r2SCAN+rVV10 gives cubic CeSn3 in Pm-3m (remark: in its own antiferromagnetic order) a magnetic moment per atom of 0.00 Bohr magnetons per atom.
G₀W₀@r2SCAN predicts that tetragonal NaInTe2 in I4/mcm (structure relaxed with r2SCAN+rVV10) has a computed band gap Eg of 1.68 eV.